Calculated properties

YSb(100)/monoclinic HfZrO4(001) [ferroelectric hafnia (100)] stack / r2SCAN+rVV10 (remark: this method failed a lab check: work of separation) / work of separation: 1.09 J m⁻²
PtP2(100)/monoclinic Al2O3(100) heterostructure / r2SCAN+rVV10 with HSE06 band edges / VBM of the film relative to the substrate: 1.50 eV / CBM of the film relative to the substrate: -3.38 eV
AuSn4(001)/InGaP2(100) [zincblende (110)] stack / r2SCAN+rVV10 / minimum distance across the interface d_min: 2.56 angstrom / interface dipole: -0.47 eV
Cu3Al(100)/Tl2O(0001) stack / r2SCAN+rVV10 / minimum distance across the interface d_min: 2.62 angstrom / interface dipole: 0.95 eV